DFT results

[PBEsol] trigonal Co2Ni6Si3Ge (P3m1, No. 156), at a pressure of 5 GPa: relative volume variation = -2.102 %
[PBEsol] tetragonal Bi3TiAl2O9 (P4/mmm, No. 123), at a pressure of 8 GPa: relative volume variation = -3.755 %
[PBE+D3(BJ)] SnZnO2 (P4mm), at 2 GPa: relative volume variation = -7.090 %
[PBE+D3(BJ)] trigonal MoReS4 (P-3m1, No. 164), at a pressure of 4 GPa: relative volume variation = -5.909 %